At the rev-vdW-DF2 level, K$_{2}$NaGaP$_{2}$ in #72 shows an E$_{f}$ of -0.50 eV/atom.

According to r2SCAN meta-GGA, Mn$_{2}$Rh$_{4}$GaSb in #123 has an E$_{f}$ of -0.61 eV/atom.

According to r²SCAN+U, Ag$_{3}$FeSc$_{3}$RhO$_{9}$ in #25 has an E$_{f}$ of -2.20 eV/atom.

At the r2SCAN meta-GGA level, BaIn2Sb2 in P63/mmc shows an E$_{f}$ of -0.68 eV/atom.

According to r2SCAN meta-GGA, Sr$_{3}$RhO$_{6}$ in #167 has an E$_{f}$ of -2.17 eV/atom.

According to r²SCAN+rVV10, Cs$_{3}$PdPb$_{5}$Te in #11 has an E$_{f}$ of -0.53 eV/atom.

According to rev-vdW-DF2, K2Mg2BiSb in P4/nmm has an E$_{f}$ of -0.58 eV/atom.

According to HSE06 hybrid DFT, Cs3LaCl6 in R-3c has an E$_{f}$ of -2.36 eV/atom.

According to r²SCAN+rVV10, K$_{2}$AgBSe$_{4}$ in #2 has an E$_{f}$ of -0.69 eV/atom.

At the r2SCAN meta-GGA level, TiCo$_{2}$As in #225 shows an E$_{f}$ of -0.30 eV/atom.

According to DFT (PBE), NaFe(SeO$_{4}$)$_{2}$ in #12 has an E$_{f}$ of -0.93 eV/atom.

At the r²SCAN+rVV10 level, Tl$_{4}$SnS$_{4}$ in #114 shows an E$_{f}$ of -0.46 eV/atom.

In the lab, FeO (Fm-3m) shows a formation enthalpy of -272 kJ/mol (wüstite, 298.15 K, actual composition about Fe0.95O). At the r2SCAN meta-GGA level, FeO in Fm-3m shows an E$_{f}$ of -1.22 eV/atom.

According to r²SCAN+D4, P4S3Br2 in Pmn21 has an E$_{f}$ of -0.18 eV/atom.

At the r2SCAN meta-GGA level, Yb$_{2}$ZnPb in #225 (treated as non-magnetic) shows an E$_{f}$ of -0.54 eV/atom.

According to r2SCAN meta-GGA, Tl$_{2}$Be$_{3}$S$_{4}$ in #72 has an E$_{f}$ of -0.89 eV/atom.

At the r²SCAN+rVV10 level, BrF$_{5}$ in #79 shows an E$_{f}$ of -1.03 eV/atom.

At the r2SCAN meta-GGA level, Sc$_{2}$FeAlSi in #44 shows an E$_{f}$ of -0.44 eV/atom.

At the r2SCAN meta-GGA level, CaZn in #221 shows an E$_{f}$ of -0.23 eV/atom.

At the r²SCAN+rVV10 level, BaMn$_{2}$Sn$_{2}$ in #139 shows an E$_{f}$ of -0.45 eV/atom.

Experimentally, FeS (phase not stated) has a formation enthalpy of -24 kcal/mol (298 K). At the r2SCAN meta-GGA level, FeS in Pnma shows an E$_{f}$ of -0.51 eV/atom.

At the r²SCAN+U level, LiCrGeO$_{4}$ in #62 shows an E$_{f}$ of -2.18 eV/atom.

At the r2SCAN meta-GGA level, KPtSb in #198 shows an E$_{f}$ of -0.59 eV/atom.

At the r2SCAN meta-GGA level, hexagonal Al$_{4}$SiC$_{4}$ shows an E$_{f}$ of -0.19 eV/atom.

At the DFT (PBE) level, Ta$_{2}$Ge in #140 shows an E$_{f}$ of -0.28 eV/atom.

At the r2SCAN meta-GGA level, TiAu$_{2}$Cd in #225 shows an E$_{f}$ of -0.33 eV/atom.

According to r2SCAN meta-GGA, NiTeSe in #12 has an E$_{f}$ of -0.27 eV/atom.

Measurements on ScF3 (Pm-3m) find a formation enthalpy of -1629.2 kJ/mol (298 K). According to r²SCAN+rVV10, ScF3 in P63/mmc has an E$_{f}$ of -3.98 eV/atom.

At the DFT (PBE) level, CaSc$_{4}$Si$_{3}$ in #63 shows an E$_{f}$ of -0.65 eV/atom.

At the r2SCAN meta-GGA level, Ba3TiTc2O9 in Amm2 shows an E$_{f}$ of -2.75 eV/atom.

At the r2SCAN meta-GGA level, Ca$_{2}$LaH$_{7}$ in #156 shows an E$_{f}$ of -0.65 eV/atom.

At the r2SCAN meta-GGA level, LaCo$_{2}$Ga$_{2}$ in #139 shows an E$_{f}$ of -0.35 eV/atom.